{"formula": "KLu₃O₅ (potassium lutetium oxide)", "sg": "Pmn2₁, No. 31", "xc": "r2SCANh", "V/N [Å3/atom]": 14}